DFT results

Task: estimate the rev-vdW-DF2 result for the reaction H2* → 2 H* on Ru/Si-terminated CsCl-type RuSi(110) precovered with 8.2 Cl per nm² (0.97 nm² cell) (remark: not checked against measurements; the layer rearranges into a higher form than its reference, and a lower one may exist; the surface itself rearranges; the layer rearranges into a lower form than its reference; the layer has a lower arrangement that the search missed; the search may have missed a lower arrangement of the layer).
Answer: reaction energy for separately adsorbed reactants and products 0.40 eV

Task: estimate the RPBE//r2SCAN+rVV10 result for the etch step F(g) → F (on its neighbour Si), with none of the surface's bonds parted (the first reaction of F• near the Ge-Si back bond of (*Ge)(*Si)GeF2; once the site has reacted with 1 F2) on Si0.5Ge0.5(100)-(2×1) with one F per dimer atom (near the site: one Si atom starts bonded to Si at 2.34, Si at 2.36, Si at 2.38, Ge at 2.40 Å, 1.22 nm² cell) (remark: not checked against measurements; its electronic state is in doubt; one random arrangement of the alloy).
Answer: product energy with respect to the separated reactants -2.92 eV

Task: estimate the HSE06-D3(BJ)//r2SCAN+rVV10 result for the reaction O-AlCl2* + N2H4 → O-AlCl(NHNH2)* + HCl (co-reactant's ligand exchange; following O-H* + AlCl3 → O-AlCl2* + HCl; the grafted Al is bonded to one O and one OH of the surface) on α-cristobalite SiO2(101) surface with 4.9 single silanol groups/nm² (1.63 nm² cell) (remark: not checked against measurements).
Answer: ΔE_rxn (separated reactants → separated products) 0.69 eV and energy of reaction ΔEr at the most favourable site studied (reactants and products both separated) 0.59 eV

Task: estimate the r2SCAN+rVV10 result for the reaction Zn-O + HCl → Zn-Cl + H-O of one molecule with one Zn-O bond in amorphous ZnSnO3 network (at one 2.1 Å bond picked as typical, with the attacked Zn bonded to 6 O, and the leaving O to 3 Zn and 1 Sn at angles of 89°, 107° and 148° to the bond) (remark: this method missed its lab check on reaction energies; a learned potential made the glass; other bonds change too; the search is unsure in glasses with a metal; the molecule falls apart with no barrier; the energy may include a settling of the glass).
Answer: energy change on reaction, starting from the free gas and the gas-free glass (negative when favoured) 0.80 eV

Task: estimate the r2SCAN+rVV10//rev-vdW-DF2 result for the reaction Mo(N(CH3)2)2* → Mo(N(CH3)2)* + N(CH3)2* on Mo/Si-terminated tetragonal MoSi2(110) (remark: this method puts whole depositions too far uphill).
Answer: reaction energy for separately adsorbed reactants and products 1.07 eV

Task: estimate the optB88-vdW//rev-vdW-DF2 result for the dissociation of adsorbed CH3OH to adsorbed CH3 and OH on the Mo(321) surface with CH2CHCH2 preadsorbed at a coverage of 2.7 nm⁻² (1.11 nm² cell) (remark: not checked against measurements).
Answer: reaction energy for separately adsorbed reactants and products -1.94 eV

Task: estimate the optB88-vdW//rev-vdW-DF2 result for the Rh(111) surface step HCOOH(a) → HCOO(a) + H(a) (1.9 MeCp/nm² preadsorbed) (1.57 nm² cell) (remark: not checked against measurements).
Answer: reaction energy for separately adsorbed reactants and products -0.80 eV

Task: estimate the r2SCAN+rVV10//rev-vdW-DF2 result for the reaction Ti(CH3)* + H* → Ti* + CH4* on Si/Ti-terminated C54-TiSi2(131) (axes a < b < c) (remark: this method puts whole depositions too far uphill).
Answer: reaction energy for separately adsorbed reactants and products 0.13 eV

Task: estimate the HSE06-D3(BJ)//r2SCAN+rVV10 result for the reaction O-H* + O-Zr(NMe2)3* → (O)2Zr(NMe2)2* + HNMe2 (later ligand exchange; following O-H* + Zr(NMe2)4 → O-Zr(NMe2)3* + HNMe2; the grafted Zr is bonded to two O of the surface) on hydroxylated (-111) surface of monoclinic HfO2, bearing 2.3 terminal and 2.3 bridging OH groups per square nanometre (1.31 nm² cell) (remark: not checked against measurements).
Answer: reaction energy to separated products at the most favourable site found 1.12 eV

Task: estimate the r2SCAN+rVV10//rev-vdW-DF2 result for Si3H8* → SiH3SiH2SiH2* + H* on Si-terminated TaSi2(10-12) with 11.8 Si/nm² preadsorbed (1.53 nm² cell) (remark: not checked against measurements).
Answer: reaction energy for separately adsorbed reactants and products -1.44 eV

Task: estimate the rev-vdW-DF2 result for Al(C2H5)2* → Al(C2H5)* + C2H5* on the Al/Cu-terminated η2-CuAl(001) surface, indexed with b < c < a (remark: this method puts whole depositions too far uphill).
Answer: reaction energy for separately adsorbed reactants and products -0.25 eV

Task: estimate the RPBE//rev-vdW-DF2 result for SiHOC(CH3)(CHC(CH3)(O))* → acac* + SiH* on Ir(100) (acac: acetylacetonate) (remark: not checked against measurements).
Answer: reaction energy for separately adsorbed reactants and products -0.63 eV

Task: estimate the rev-vdW-DF2 result for the elementary step cyclo[C(CC)CCHCHCH]_ads → CCHCHCHCCC_ads at the Al/Ru-terminated RuAl(110) surface (remark: not checked against measurements).
Answer: reaction energy for separately adsorbed reactants and products 0.16 eV

Q: What does RPBE//rev-vdW-DF2 give for the CH2CHCH2* → CH2CCH2* + H* step on Ni-terminated δ-Ni2Si(100), indexed with b < a < c, at an Cl precoverage of 1.9 nm⁻² (1.05 nm² cell) (remark: not checked against measurements; the layer rearranges into a higher form than its reference, and a lower one may exist)?
A: The reaction energy for separately adsorbed reactants and products is 1.16 eV.

Q: What does optB88-vdW//rev-vdW-DF2 give for the reaction Ni(CH3N(CH3)CH2C(CH3)O)(dmap)* → Ni(dmap)* + CH3N(CH3)CH2C(CH3)O* on Al-terminated NiAl(100) (dmap: 1-dimethylamino-2-propoxide) (remark: this method puts whole depositions too far uphill; close to its periodic image, so may depend on the cell's size)?
A: The reaction energy for separately adsorbed reactants and products is -1.10 eV.

Task: estimate the r2SCAN+rVV10//rev-vdW-DF2 result for HI* dissociation into H* and I* on C2H5-covered Ru(0001) (C2H5 coverage 5.9 nm⁻²) (1.02 nm² cell) (remark: not checked against measurements).
Answer: reaction energy for separately adsorbed reactants and products -2.33 eV

Q: What does PBE0-D3(BJ) on r2SCAN+rVV10 geometries give for the reaction Si-O + H2 → Si-H + H-O of one molecule with one Si-O bond in SiOₓ (amorphous, x = 1.5, cell formula Si44O66) (at one 1.65 Å bond picked for a low product, with the attacked Si bonded to 2 O and 2 Si, and the leaving O to 2 Si at an angle of 153° to the bond) (remark: the same calculation in r2SCAN+rVV10 missed its lab check on reaction energies; the glass is a bond-switching model)?
A: The energy change on reaction, starting from the free gas and the gas-free glass (negative when favoured) is 0.52 eV.

Q: What does rev-vdW-DF2 give for *CH2NH2 → *CH2NH + *H on the Si/Ti-terminated Ti5Si3(0001) facet (remark: not checked against measurements; the program warned about an electronic state)?
A: The reaction energy for separately adsorbed reactants and products is -0.93 eV.

Task: estimate the RPBE//rev-vdW-DF2 result for the reaction SiH3Cl* → SiH2Cl* + H* on Si-terminated IrSi(011) (axes b < a < c) precovered with 2.5 CH2CHCH2 per nm² (1.57 nm² cell) (remark: not checked against measurements).
Answer: reaction energy for separately adsorbed reactants and products -1.37 eV

Task: estimate the r2SCAN+rVV10//rev-vdW-DF2 result for the surface reaction AlHI2* → AlHI* + I* over θ-CuAl2(101) (Al/Cu termination) (remark: this method puts whole depositions too far uphill).
Answer: reaction energy for separately adsorbed reactants and products -0.14 eV

Q: What does rev-vdW-DF2 give for SiHOC(CH3)(CHC(CH3)(O))* → acac* + SiH* on Pt(111) (acac: acetylacetonate) (remark: not checked against measurements)?
A: The reaction energy for separately adsorbed reactants and products is 0.71 eV.

Q: What does optB88-vdW//rev-vdW-DF2 give for the reaction SiH2I* → SiH2* + I* on Si-terminated Mo5Si3(110) (remark: not checked against measurements)?
A: The reaction energy for separately adsorbed reactants and products is -0.46 eV.

Task: estimate the r2SCAN+rVV10 result for the reaction Co(C5H5)(CO)* → Co(C5H5)* + CO* (further dissociation; following CoCp(CO)2 → Co(C5H5)(CO)* + CO*; the grafted Co is bonded to four W of the surface) on bare W(110) (1.13 nm² cell) (remark: not checked against measurements).
Answer: reaction energy (ΔE_rxn) 0.44 eV and reaction energy for forming the product at the most favorable site found 0.04 eV

Task: estimate the RPBE//r2SCAN+rVV10 result for the etch step (*Ge)(*GeH)2GeH + Br2(g) → (*GeH)2GeHBr + *GeBr (Br2 breaking the Ge-Ge back bond) on H-Ge(110) surface with each top Ge atom singly terminated (1.36 nm² cell) (remark: not checked against measurements).
Answer: energy of reaction (infinitely separated reactants to product) -0.80 eV

Q: What does HSE06-D3(BJ)//r2SCAN+rVV10 give for the reaction N-TaCl4* + N2H4 → N-TaCl3(NHNH2)* + HCl (co-reactant's ligand exchange; following N-H* + TaCl5 → N-TaCl4* + HCl; the grafted Ta is bonded to one N of the surface; one surface proton has also moved) on β-Si3N4(0001) surface with 6.0 NH2/nm² and 6.0 NH/nm² (1.50 nm² cell) (remark: not checked against measurements; other bonds change too)?
A: The ΔE_rxn (separated reactants → separated products) is 1.26 eV, the energy of the adsorbed products relative to the separated reactants, prior to desorption is 0.29 eV and the gaseous product desorption energy is 0.97 eV.

Q: What does rev-vdW-DF2//r2SCAN+rVV10 give for the etch step *ZrF2 + HCl(g) → *ZrF2-Cl + H (on 1 O) (HCl splitting its H-Cl bond) on fluorinated monoclinic ZrO2(001), with 7.5 bridging F per nm² (1.07 nm² cell) (remark: not checked against measurements)?
A: The energy of reaction (infinitely separated reactants to product) is -1.09 eV.

Task: estimate the optB88-vdW//rev-vdW-DF2 result for the reaction Al(Me-amd)Cl2* → Al(Me-amd)Cl* + Cl* on Al-terminated Ni2Al3(10-11) (Me-amd: N,N'-dimethylacetamidinate) (remark: this method puts whole depositions too far uphill).
Answer: reaction energy for separately adsorbed reactants and products -0.37 eV

Task: estimate the r2SCAN on r2SCAN+rVV10 geometries result for the reaction Sn-O + NH3 → Sn-NH2 + H-O of one molecule with one Sn-O bond in amorphous SnO2 network (at one 2.12 Å bond picked as typical, with the attacked Sn bonded to 6 O, and the leaving O to 4 Sn at angles of 95°, 100° and 117° to the bond) (remark: the same calculation in r2SCAN+rVV10 missed its lab check on reaction energies; a learned potential made the glass; other bonds change too; the search is unsure in glasses with a metal).
Answer: energy change on reaction, starting from the free gas and the gas-free glass (negative when favoured) 2.38 eV

Task: estimate the rev-vdW-DF2 result for the reaction Zr(CH3)2Cp2* + H* → Zr(CH3)2(Cp)* + CpH* on Si-terminated ZrSi2(021) (axes c < a < b) (remark: this method puts whole depositions too far uphill).
Answer: reaction energy for separately adsorbed reactants and products -0.26 eV

Task: estimate the r2SCAN+rVV10 result for the reaction Si2Cl6 → SiCl3* + SiCl3* (dissociative adsorption; SiCl3 = trichlorosilyl) on clean Si(100) p(2×2) with buckled dimers (1.18 nm² cell) (remark: not checked against measurements).
Answer: energy change on forming the product from the separated reactants -2.91 eV and ΔEr (separated reactants → product) at the best site found -2.98 eV

Task: estimate the r2SCAN+rVV10 result for the etch step SOCl2(g) → Cl (on 1 Al) + SOCl (on 1 Al and 1 N), with the surface's Al-N formed, and Al-N parted (SOCl2 breaking its S-Cl bond) on bare AlN(10-10) (0.93 nm² cell) (remark: not checked against measurements; a lower product lies off this path; crowded by its periodic images).
Answer: energy of reaction (infinitely separated reactants to product) -4.97 eV

Q: What does r2SCAN+rVV10 give for the etch step (*Br)2(*O)2(*OH)Zn → the surface without it + ZnBr2(g) (ZnBr2 leaving; once the site has reacted with 2 HBr) on bare (10-10) face of hexagonal wurtzite ZnO (1.34 nm² cell) (remark: not checked against measurements; it's only for a move to another site)?
A: The reaction energy to the adsorbed products, before desorption is 0.20 eV.